Simulation summary

Compound  Space group  measured  Theory  Result
InSeI (indium selenide iodide)  P3m1, no. 156  -  r2SCAN+rVV10  calculated bandgap 0.55 eV
LuWB₄  Cmmm, no. 65  -  DFT (PBE)  average volume per atom 10.3 A^3/atom
TiHg  P4/mmm, no. 123  -  DFT (r2SCAN)  formation energy per atom -0.12 eV atom⁻¹
Cs₃TlMo₂O₈  P3̄m1, no. 164  -  DD-r2SCANH with spin-orbit coupling  calculated bandgap 7.09 eV
Pd₅Ag₂ZnSn₂  I4/m, no. 87  -  DFT (r2SCAN)  average volume per atom 16.2 A^3/atom
BaAgBS₃  P6̄, no. 174  -  DFT (r2SCAN)  formation energy per atom -1.09 eV atom⁻¹
HfTe3  P21/m  -  r2SCAN+rVV10  E_exf 23.6 meV/Å^2; depth of the highest occupied state below the vacuum level in an isolated layer 5.11 eV; total magnetic moment per area of an isolated single layer 0 μB per nm²; calculated bandgap difference ΔEg (isolated layer minus bulk crystal) 0.00 eV; ΔE_vac across an isolated layer 0.00 eV
Na₂CoH₅  P4/mmm, no. 123  -  DFT (PBE)  crystallographic density Dx 2.16 g/cm3; signed distance to the hull of all other phases (positive above) 16 meV per atom; atomisation energy per atom 2.48 eV atom⁻¹
IrGe₃  Im3̄, no. 204  -  DFT (r2SCAN)  Ge p partial density of states at the Fermi level 0.502 per eV per atom of any kind
Sm2Be2SiO7  P-421m  -  hybrid DFT (HSE06)  formation energy per atom -3.28 eV atom⁻¹
Si3O5F2  Ama2  -  DFT (r2SCAN)  average volume per atom 23.1 A^3/atom
V₂O₅ (vanadia)  Cc, no. 9  V2O5 (Pmmn): cohesive energy 5.56 eV per atom; V2O5 (rhombic, Pmmn): density 3.357 g/cm³ (291 K)  DFT (r2SCAN)  crystallographic density Dx 3.20 g/cm3; atomisation energy per atom 5.83 eV atom⁻¹
KCu3O4  P4/mmm  -  r2SCAN+rVV10  average volume per atom 13.8 A^3/atom
CsCr3As3  P21/m  -  DFT (r2SCAN)  crystallographic density Dx 4.78 g/cm3; signed distance to the hull of all other phases (positive above) 94 meV per atom; atomisation energy per atom 3.15 eV atom⁻¹; electronic density of states at the Fermi level N(EF) 0.29 per eV per atom
Au₂Ti₄N₃  P3̄m1, no. 164  -  DFT (r2SCAN)  compression modulus 207 GPa
SmIr₂P₂  C2, no. 5  -  DFT (r2SCAN)  crystallographic density Dx 11.00 g/cm3; electronic density of states at the Fermi level N(EF) 0.271 per eV per atom
Ta₃Ge₂  P4/mbm, no. 127  -  DFT (r2SCAN)  formation energy per atom -0.32 eV atom⁻¹
Fe2VBr6  C2/m  -  r2SCAN+rVV10  crystallographic density Dx 4.71 g/cm3; atomisation energy per atom 3.52 eV atom⁻¹
NaEuAu₅Si₃  P4mm, no. 99  -  DFT (r2SCAN)  crystallographic density Dx 10.42 g/cm3; signed distance to the hull of all other phases (positive above) 54 meV per atom; atomisation energy per atom 3.82 eV atom⁻¹; electronic density of states at the Fermi level N(EF) 0.39 per eV per atom
CsSrBr₃ (cesium strontium bromide)  I4/mcm, no. 140  -  r2SCAN+rVV10  crystallographic density Dx 3.83 g/cm3; signed distance to the hull of all other phases (positive above) 22 meV per atom; atomisation energy per atom 3.71 eV atom⁻¹
Aurivillius phase Bi₂CoO₂F₄  I4/mmm, no. 139  -  r2SCAN+U+rVV10  formation energy per atom -2.10 eV atom⁻¹
Hg₃Xe  P6₃/mmc, no. 194  -  HSE06+D3  calculated smallest direct band-gap energy Eg,dir 1.70 eV; crystallographic density Dx 7.77 g/cm3; signed distance to the hull of all other phases (positive above) 238 meV per atom
Zn₂SeS  P4̄m2, no. 115  -  hybrid DFT (HSE06)  calculated smallest direct band-gap energy Eg,dir 2.81 eV
BaZnPF  P4/nmm, no. 129  -  DFT (r2SCAN)  calculated smallest direct band-gap energy Eg,dir 0.72 eV